First-principles data

1. 4H-SiC [P63mc], As on Si's site next to vanadium (V, which isn't a vacancy) on Si's site, 4H polytype, charge +1, spin 1/2, on the hexagonal site of Si and the quasi-cubic site of Si, about Cs symmetry, nucleus: C with 3 Si at 1.86 to 1.89 Å and 1 V at 1.94 Å, 1.94 Å from the atom with the most spin, mean of 2 alike: DD-PBE0 on HSE06 geometries ¹³C Fermi contact term a -15.9 MHz, axial component b of the carbon-13 hyperfine tensor (A∥ = a + 2b) 0.81 MHz, local spin population from Voronoi analysis -0.019 electrons
2. cubic diamond (C), defect pair of Al at a substitutional site and Mg at a substitutional site, charge 0, spin 1/2, about Cs symmetry, nucleus: C with 3 C at 1.50 to 1.53 Å and 1 Al at 1.93 Å, with the most spin, mean of 2 alike: DD-PBE0 on HSE06 geometries ¹³C Fermi contact term a 61.7 MHz, axial component b of the carbon-13 hyperfine tensor (A∥ = a + 2b) 27.2 MHz, local spin population from Voronoi analysis 0.229 electrons